First-principles data

| crystal | system | method | remark | smallest r(Cl–Mo) to a substrate atom [Å] | d<sub>max</sub>(Cl–Mo) to the surface [Å] | vertical distance above the highest heavy atom of the adsorbate-free surface [Å] |
|---|---|---|---|---|---|---|
| Mo(110), with half a layer of O in threefold hollows (2×1) | Cl atom (bonded to 3 Mo of the surface) of reacted AlCl3 (split into AlCl2 (on O) and Cl (on Mo)), coverage 0.89 per nm² | r2SCAN+rVV10 | other products may be lower | 2.47 | 2.64 | 0.8 |